PBEsol gives Sn-alloyed SrTiO3 perovskite with 1 Sn on the Ti sublattice per 8 formula units (under stress-free conditions) (remark: not checked against measurements) an energy relative to 0.875 perovskite SrTiO3 + 0.125 perovskite SrSnO3 of 20.5 meV per formula unit.

PBE0-D3(BJ)//ωB97X-D3(BJ) predicts that gaseous SiBr(NMe2)3 (name: bromotris(dimethylamino)silane) (remark: not checked against measurements) has a vertical ionization energy of 7.91 eV and an adiabatic ionization energy of 7.34 eV.

r2SCAN predicts that a substitutional fluorine impurity (F_O) in an amorphous oxide of Ga and Zn in the atomic ratio 1:5 (charge -1, as a fluoride ion, with two electrons trapped near it, with F bonded to Zn at 2.04 Å, Zn at 2.06 Å, Zn at 2.15 Å) (remark: a learned potential made the glass; in a larger cell the conduction band may take its electrons) has a highest harmonic wavenumber of the defect's atoms, with the host held of 359 cm-1 and a Bader charge of that F of -0.81 e.

r2SCAN gives interstitial oxygen in amorphous indium gallium oxide (In:Ga = 1:5) (site that at defect charge 0 hosts a peroxo group, with two O–Ga bonds of 1.93 and 2.01 Å from one O and two of 1.94 and 2.18 Å from the other) (remark: a learned potential made the glass; not checked against measurements, and a related check on crystals missed; the RPA puts such levels lower in energy; one site in one model) a transition level below conduction band (0/-2) of 1.25 eV.